Crystal  Space group  Case  Method  Result
RuIrCuAl  P4mm  (110) surface, 8.1 Å film  PBEsol  surface energy 2.3 J/m2
tetragonal CuGa5Ti4  P4/m, tetragonal  -  HSEsol  density of states within about 0.2 eV of the Fermi level 0.445 states/eV per atom